Computed values

formula	space group	method	remark	energy of formation [eV/atom]
CaIrSn3	#107	rev-vdW-DF2	doubtful: it includes the strain energy of another functional's geometry	-0.2
CaCs2STe	#46	DFT (r2SCAN)	-	-1.6